crystal	space group	method	energy by which the lowest altermagnetic ordering is favored over its best non-AM competitor [meV per magnetic atom]
Li2Mn4GeSbN2	P4/mmm, #123	r2SCAN	-2.5
NiTeO4	P21/c	r²SCAN+U	-4.8
TaMoO4	I41md, #109	r²SCAN+U	-2.2
Fe11O16	Cc, #9	r²SCAN+U	-45.6
trivanadium pentoxide	C2/c, #15	r²SCAN+U	-15.5
iron(II) orthosilicate	Fddd, #70	r2SCAN	-12.6